DFT results

ScMgLiTe3 [No. 162]
functional: r2SCAN+rVV10
formation energy: -1.2 eV per atom

Sn4HfMg4GeF30 [No. 1]
functional: DFT-r2SCAN
magnetic moment: 0.0 μB per atom